Simulation summary

bare TiO2 anatase (101) surface, C atom (bonded to 2 H, C and Ga; one of 3 alike) of intact adsorbed GaEt3, surface concentration Γ = 0.86 nm⁻² / r2SCAN on r2SCAN+rVV10 geometries / initial-state Bader charge of C (no core hole): -0.32 e / q_Bader(C) with the core hole (hole charge included): -1.19 e / change in adsorbate Bader electron population from the ground state to the core-hole state (overestimates electron transfer): 0.13 / initial-state C 1s CLS range over like atoms (max − min): 0.39 eV
bare Cu2O(111), C atom (in C2F3O2; bonded to 2 O and C) of reacted CF3COOH (split into C2F3O2 (on Cu) and H (on O)), coverage 0.81 per nm² / r2SCAN on r2SCAN+rVV10 geometries (remark: another termination may be more stable; the surface is metastable, as it has a lower form; includes a rearrangement of the slab; other products may be lower) / initial-state Bader charge of C (no core hole): 1.77 e
dimerized Ge(100) (2×1) with a monolayer of H, one on each dimer atom, C atom (in C4H10AlO; bonded to 3 H and Al) of the adsorbed product of the step Ge-H* + AlMe2(OiPr) → Ge-AlMe(OiPr)* + CH4, surface concentration Γ = 0.78 nm⁻² / r2SCAN on r2SCAN+rVV10 geometries (remark: the product may have lower forms) / initial-state Bader charge of C (no core hole): -0.71 e / q_Bader(C) with the core hole (hole charge included): -1.37 e / change in adsorbate Bader electron population from the ground state to the core-hole state (overestimates electron transfer): 0.26
trimethylsilylated α-cristobalite SiO2(101) (2.4 OSiMe3/nm², 2.4 OH/nm²), C atom (in a molecule with no bond to the surface; bonded to 2 H, C and P) of intact adsorbed BuPO3H2, surface concentration Γ = 0.61 nm⁻² / r2SCAN on r2SCAN+rVV10 geometries (remark: one of several forms of this termination) / initial-state Bader charge of C (no core hole): -0.58 e / q_Bader(C) with the core hole (hole charge included): -1.42 e / change in adsorbate Bader electron population from the ground state to the core-hole state (overestimates electron transfer): 0.08
0.25 ML O(fcc)/Pt(111)-(2×2), C atom (in CO; bonded to O, and to Pt of the surface) of the adsorbed product of the step Ru(dmbd)(CO)3 → Ru(dmbd)(CO)2* + CO* (dmbd = 2,3-dimethylbutadiene), surface concentration Γ = 0.94 nm⁻² / r2SCAN on r2SCAN+rVV10 geometries (remark: the program warned about the relaxation's electronic state; the product may have lower forms) / initial-state Bader charge of C (no core hole): 1.11 e / q_Bader(C) with the core hole (hole charge included): 0.41 e / change in adsorbate Bader electron population from the ground state to the core-hole state (overestimates electron transfer): 1.13
bare Rh(111), C atom (bonded to 3 H and C; one of 3 alike) of intact adsorbed tBuNH2, coverage 1.01 per nm² / r2SCAN on r2SCAN+rVV10 geometries / initial-state Bader charge of C (no core hole): -0.04 e / q_Bader(C) with the core hole (hole charge included): -1.12 e / change in adsorbate Bader electron population from the ground state to the core-hole state (overestimates electron transfer): 0.36 / initial-state C 1s CLS range over like atoms (max − min): 0.21 eV
Ru(0001), with a full layer of H in fcc hollows, C atom (bonded to 3 H and C; one of 6 alike) of intact adsorbed SiH2(NHtBu)2, coverage 0.63 per nm² / r2SCAN on r2SCAN+rVV10 geometries (remark: at best metastable, as a reacted form is lower; the hole is probably overscreened in this small cell; a charge-transfer final state, so the main line may lie higher) / q_Bader(C) with the core hole (hole charge included): -1.09 e / change in adsorbate Bader electron population from the ground state to the core-hole state (overestimates electron transfer): 0.40
H:Si0.5Ge0.5(100)-(2×1) with both atoms of every dimer singly H-terminated, C atom (in C4H12NSi; bonded to 2 H, N and C; one of 2 alike) of the adsorbed product of the step Si-H* + SiH2(NEt2)2 → Si-SiH2(NEt2)* + HNEt2, surface concentration Γ = 0.82 nm⁻² / r2SCAN on r2SCAN+rVV10 geometries (remark: one random arrangement of the alloy; the product may have lower forms) / initial-state Bader charge of C (no core hole): 0.43 e / q_Bader(C) with the core hole (hole charge included): -0.69 e / change in adsorbate Bader electron population from the ground state to the core-hole state (overestimates electron transfer): 0.40
β-Si3N4(0001) (6.0 NH2/nm², 6.0 NH/nm²), C atom (in C4H12N2Si; bonded to 2 H and N) of the adsorbed product of the step N-SiH(NMe2)2* + H → N-SiH(NMe2)(NMeCH2)* + H2 (earlier: SiH(NMe2)3 binds at N-H and loses NMe2 as HNMe2), surface concentration Γ = 0.67 nm⁻² / r2SCAN on r2SCAN+rVV10 geometries (remark: the product may have lower forms; less sure, as electrons probably drifted into a level that the hole pulls down) / q_Bader(C) with the core hole (hole charge included): -0.64 e / C atomic spin moment (core-hole state): 0.24 μ_B / change in adsorbate Bader electron population from the ground state to the core-hole state (overestimates electron transfer): 0.19
bare (110)-oriented molybdenum surface, C atom (bonded to 3 H and Hf, and to 3 Mo of the surface) of intact adsorbed Hf(MeCp)2Me(OMe), surface concentration Γ = 0.65 nm⁻² / r2SCAN on r2SCAN+rVV10 geometries (remark: partly dissociated, with a bond stretched by over 18%; at best metastable, as a reacted form is lower) / initial-state Bader charge of C (no core hole): -0.61 e / q_Bader(C) with the core hole (hole charge included): -1.22 e / change in adsorbate Bader electron population from the ground state to the core-hole state (overestimates electron transfer): 0.74
an extra C atom in amorphous Ta75Si25, in one cell, at the most stable site, with nearby atoms Ta 2.15, Ta 2.16, Ta 2.16, Ta 2.18, Ta 2.23, Ta 2.30 Å away / r2SCAN (remark: a learned potential made the glass) / C Bader charge: -1.91 e / approx. partial volume V_C: 4.5 Å3 / Δr_max over all host atoms (found for Ta): 0.22 Å
amorphous HfO2 with 6.7 F atoms/nm², C atom (bonded to 2 H, C and Zn, and to Hf of the surface) of intact adsorbed ZnEt2, surface concentration Γ = 0.84 nm⁻² / r2SCAN on r2SCAN+rVV10 geometries (remark: one small patch, and a learned potential made the glass; the surface is metastable, as it has a lower form; a bond of the surface opens) / initial-state Bader charge of C (no core hole): -0.49 e / q_Bader(C) with the core hole (hole charge included): -1.22 e / change in adsorbate Bader electron population from the ground state to the core-hole state (overestimates electron transfer): 0.20
bare Pd(111), C atom (bonded to 3 H and O) of intact adsorbed MeOH, coverage 0.95 per nm² / r2SCAN on r2SCAN+rVV10 geometries / initial-state Bader charge of C (no core hole): 0.46 e / q_Bader(C) with the core hole (hole charge included): -0.64 e / change in adsorbate Bader electron population from the ground state to the core-hole state (overestimates electron transfer): 0.34
bare α-Al2O3(0001), C atom (bonded to 3 H and N; C-N 1.49 Å; one of 2 alike) of intact adsorbed Ta(NMe2)5, coverage 0.73 per nm² / r2SCAN on r2SCAN+rVV10 geometries (remark: partly dissociated, with a bond stretched by over 18%; at best metastable, as a reacted form is lower) / initial-state Bader charge of C (no core hole): 0.30 e / q_Bader(C) with the core hole (hole charge included): -0.81 e / change in adsorbate Bader electron population from the ground state to the core-hole state (overestimates electron transfer): 0.10
bare (110)-oriented tungsten surface, C atom (in C8H21N2Si; bonded to 3 H and C, and to W of the surface) of reacted SiH2(NEt2)2 (split into C8H21N2Si (on W) and H (on W)), surface concentration Γ = 0.67 nm⁻² / r2SCAN on r2SCAN+rVV10 geometries (remark: other products may be lower) / initial-state Bader charge of C (no core hole): -0.09 e / q_Bader(C) with the core hole (hole charge included): -1.12 e / change in adsorbate Bader electron population from the ground state to the core-hole state (overestimates electron transfer): 0.61
fluorinated wurtzite ZnO(10-10) with 11.9 F per nm², C atom (bonded to 3 H and O) of intact adsorbed MeOH, surface concentration Γ = 0.75 nm⁻² / r2SCAN on r2SCAN+rVV10 geometries (remark: the surface is metastable, as it has a lower form) / initial-state Bader charge of C (no core hole): 0.40 e / q_Bader(C) with the core hole (hole charge included): -0.60 e / change in adsorbate Bader electron population from the ground state to the core-hole state (overestimates electron transfer): 0.14
bare 2×2 adatom–rest-atom reconstructed (111) face of Si, C atom (in C2H5S; bonded to 2 H, C and S) of reacted EtSH (split into C2H5S (on Si) and H (on Si)), surface concentration Γ = 0.65 nm⁻² / r2SCAN on r2SCAN+rVV10 geometries (remark: the real surface's full reconstruction is left out; other products may be lower) / initial-state Bader charge of C (no core hole): -0.09 e / q_Bader(C) with the core hole (hole charge included): -1.04 e / change in adsorbate Bader electron population from the ground state to the core-hole state (overestimates electron transfer): 0.26
bixbyite (Ia-3) In2O3 with a hydroxylated (111) face carrying bridging OH at an areal density of 3.4 nm⁻², C atom (in C2F3O2; bonded to 2 O and C) of the adsorbed product of the step OH* + CF3COOH → O2CCF3* + H2O, surface concentration Γ = 0.56 nm⁻² / r2SCAN on r2SCAN+rVV10 geometries (remark: the product may have lower forms) / initial-state Bader charge of C (no core hole): 1.82 e
fully NH-covered TiN(111), with NH on the N sites that continue the bulk lattice, C atom (in CH3O3S, which has no bond to the surface; bonded to 3 H and S) of reacted MeSO3H (split into CH3O3S (with no bond to the surface) and H (on N)), surface concentration Γ = 1.08 nm⁻² / r2SCAN on r2SCAN+rVV10 geometries (remark: an idealized termination; other products may be lower; the hole is probably overscreened in this small cell; a charge-transfer final state, so the main line may lie higher) / q_Bader(C) with the core hole (hole charge included): -1.27 e / change in adsorbate Bader electron population from the ground state to the core-hole state (overestimates electron transfer): 0.48
AlN(10-10), with one F on each top Al and one H on each top N, C atom (bonded to 3 H and N; one of 8 alike) of intact adsorbed Hf(NMe2)4, surface concentration Γ = 1.08 nm⁻² / r2SCAN on r2SCAN+rVV10 geometries / initial-state Bader charge of C (no core hole): 0.42 e / q_Bader(C) with the core hole (hole charge included): -0.77 e / change in adsorbate Bader electron population from the ground state to the core-hole state (overestimates electron transfer): 0.10 / initial-state C 1s CLS range over like atoms (max − min): 0.86 eV
bare, unpassivated NiSi(010) (space group No. 62, Pnma setting, b shortest), C atom (bonded to O and Cr; one of 5 alike) of intact adsorbed Cr(CO)6, surface concentration Γ = 0.89 nm⁻² / r2SCAN on r2SCAN+rVV10 geometries (remark: the thin slab distorts; the surface is metastable, as it has a lower form; at best metastable, as a reacted form is lower; a charge-transfer final state, so the main line may lie higher) / q_Bader(C) with the core hole (hole charge included): 0.28 e / change in adsorbate Bader electron population from the ground state to the core-hole state (overestimates electron transfer): 0.81
additional C atom in a-W36Si14N50, in one cell, at the most stable site, with nearby atoms Si 1.83, W 2.09, W 2.15, W 2.31 Å away / r2SCAN (remark: a most stable site has a host atom moved to another place, and a lower one may have been missed; a learned potential made the glass) / C Bader charge: -1.76 e / approx. partial volume V_C: -5.0 Å3 / Δr_max over all host atoms (found for N): 2.26 Å